First-principles data

LaNpO2Cl2 (P4mm) was studied in r2SCAN, where its net magnetization equals 0.00 μ_B/atom.

Ti3O2 (R-3c) was studied in r2SCAN, where its compression modulus equals 216 GPa.